Simulation summary

At the r2SCAN+SOC level, Rb2GeVF6 [Fm-3m, #225] shows a spin part of the magnetisation of 0.22 T.

According to r²SCAN, Al2Pt3Sr [P6/mmm, #191] has a CIE L* of 85, an a* value of -1, a CIELAB b* of 1 and a CIELAB chroma C* of 2.

According to r²SCAN, In2IrMg8 [Immm, #71] has an Ir-5d N(EF) per eV per Ir atom of 0.23, an In-5s N(EF) per eV per In atom of 0.040 and an In-5p N(EF) per eV per In atom of 0.71.

According to r²SCAN, AgSr2N [Cmcm, #63] has a volume per atom of 24.2 Å3/atom.

At the r²SCAN level, MnMg3N3 [P6_3/mmc, #194] shows an effective mass of electrons in the (001) plane of 2.0 m_e and a me*[001] of 2.8 m_e.

According to r²SCAN, ZnNb4C2As [P-6m2, #187] has an average Nb Bader charge of 1.38 e, an average Zn Bader charge of -0.66 e, an average C Bader charge of -1.88 e and an average As Bader charge of -1.11 e.

According to r2SCAN+rVV10, C32H32N6O2 [P-1, #2] has a b-axis hole effective mass of 21 m_e.

At the r²SCAN level, In9Ni2Ca [P6/mmm, #191] shows a ρλ product along the least favorable axis of 18.3 ×10⁻¹⁶ Ω m².

At the r²SCAN level, Hf2CoZn [P4/mmm] shows a Hf-site Vzz of -10.2 ×10²¹ V/m², an EFG asymmetry parameter η at the Hf site of 0.76, a magnitude of the Hf quadrupole coupling constant of 835 MHz, a position of the highest-frequency peak in the hafnium NQR spectrum of 168 MHz, a Co-site Vzz of 1.57 ×10²¹ V/m² and an EFG asymmetry parameter η at the Co site of 0.17.

At the r2SCAN+SOC level, Hg2PbRb2Se4 [C2/m, #12] shows a valence-band spin-splitting energy of 0.00 meV, a valence-band spin-splitting coefficient α of 0.00 eV Å, a spin-orbit-induced spin splitting in the conduction band of 0.00 meV and a coefficient α of the linear-in-k spin splitting in the conduction band of 0.00 eV Å.

At the r²SCAN level, Y2CeN3 [P-3m1, #164] shows a mean imaginary part of the interband dielectric function from 800 to 2500 nm of 6.1.

According to r²SCAN, Ti2PaScO8 [I-4, #82] has an average Sc Bader charge of 2.17 e, an average Pa Bader charge of 3.06 e, an average Ti Bader charge of 2.30 e and an average O Bader charge of -1.23 e.